Simulation summary

compound  symmetry  system  functional  ionization potential [eV]  lab value
Ba4Au2BiSb  No. 123  (101) facet  r2SCAN+rVV10  3.08  -
Na3SbTeSe3  No. 160  (11-20) facet  r2SCAN+rVV10  4.25  -
GeTcO4  P21/c  (111) surface  r²SCAN  6.17  -
RaGeF6  No. 216  (110) facet  r²SCAN  9.48  -
Sr3As2  R-3c  (01-12) surface  r²SCAN  3.61  -
Tl2BaTe2O8  No. 166  (0001) facet  r²SCAN  6.45  -
As  No. 164  (0001) facet  r2SCAN+rVV10  4.89  -
SrCeBiAuO6  No. 10  (210) facet  r²SCAN  5.53  -
FeInO3  No. 62  (121) facet  r²SCAN  5.92  -
Gd2Cr3S12  No. 2  (001) facet  r²SCAN  5.81  -
CaMnBeP2  No. 129  (103) facet  r²SCAN  3.60  -
CaZn3Fe8O16  No. 5  (100) facet  r2SCAN+U  4.75  -
Cu2GeSb2S6  No. 8  (010) facet  r2SCAN+rVV10  5.17  -
Cs2CoBr4  Pnma  (001) surface  r2SCAN+rVV10  5.15  -
SiO2  No. 148  (21-31) facet  r2SCAN+rVV10  8.69  SiO2 (amorphous): ionisation energy 9.4 eV
NaRaP  No. 62  (001) facet  r²SCAN  2.17  -
wurtzite LiF  -  (10-10) facet  r²SCAN  8.21  LiF (Fm-3m): ionisation energy 12.3 eV (approximate; called work function, vacuum level to valence band top)
La5Ta2O12  No. 12  (11-2) facet  r²SCAN  2.33  -
NaCoMn2S4  No. 31  (010) facet  r²SCAN  4.95  -
Li3BP2O8  P-1  (101) surface  r²SCAN  6.85  -
BaAu2S2  No. 141  (103) facet  r²SCAN  4.84  -
MnThO3  No. 62  (100) facet  r2SCAN+U  4.22  -
ZrF4  Cmcm  (010) surface  r2SCAN+rVV10  10.90  -
antifluorite Rb2O  -  (111) facet  r²SCAN  1.69  -
Lu3MgZrN5  No. 8  (010) facet  r²SCAN  3.52  -
Na3FeAs2  No. 72  (010) facet  r²SCAN  2.51  -
ZnGaAlAs2S  No. 156  (11-20) facet  r²SCAN  5.64  -
Cu3In2Ga3P2S6  No. 115  (001) facet  r2SCAN+rVV10  5.03  -
NaTh2AgSb2O2  No. 115  (112) facet  r²SCAN  3.76  -
CaZnZrS4  P4122  (110) surface  r²SCAN  6.01  -
K2CuP  Cmcm  (100) surface  r2SCAN+rVV10  1.55  -
Mg2BeB2C3  No. 38  (120) facet  r2SCAN+rVV10  4.06  -